Simulation summary

Crystal  Symmetry  Case  Method  Remark  Result
AlPtTiLi  F$\bar{4}$3m, no. 216  -  DFT-PBEsol  doubtful  m$_h$* (harmonic average over directions) 1.146 m_0
Al$_2$ZnCo$_3$  P4/mmm, no. 123  -  PET-OMat-S (machine-learned potential)  -  lowest Γ-point phonon frequency excluding acoustic modes (imaginary reported as negative) 153.1 cm⁻¹
PbRu$_2$Cr  R$\bar{3}$m, no. 166  -  DFT-HSE06  -  maximum atom-resolved spin moment 3.089 μ_B
Nb$_3$Li$_2$NaO$_6$  Cm, no. 8  -  LMBJ  -  m$_h$* (harmonic average over directions) 0.944 m_0
CdZr$_3$  Pm$\bar{3}$m, no. 221  -  DFT-HSE06  -  atomic volume 22.1 Å³ per atom
Al$_2$Ga$_2$N$_3$As  P3m1, no. 156  ε$_{biax}$ = +1% in the (0001) plane  DFT-PBEsol  without LO-TO splitting  maximum zone-center phonon frequency (no LO-TO splitting) 673 cm⁻¹
Al$_2$AsP  R3m, no. 160  -  PET-OMat-S (machine-learned potential)  -  bulk modulus 74 GPa
Ta3Nb5Au2  Amm2  at 2 GPa  DFT-r2SCAN  -  average DOS within approximately ±0.2 eV of the Fermi level 0.878 states/eV per atom
AlCu$_4$Sc  F$\bar{4}$3m, no. 216  -  SevenNet-0 (machine-learned potential)  -  enthalpy of formation -0.30 eV atom⁻¹
Pb$_5$Sn$_3$O$_{12}$  P1, no. 1  -  DFT-r2SCAN  -  lowest Γ-point phonon frequency excluding acoustic modes (imaginary reported as negative) 44.63 cm⁻¹
RhYLiSb  F$\bar{4}$3m, no. 216  -  TM  -  m$_h$* (harmonic average over directions) 0.312 m_0
RuScP  P$\bar{6}$2m, no. 189  -  DFT-HSE06  -  atomic volume 14.7 Å³ per atom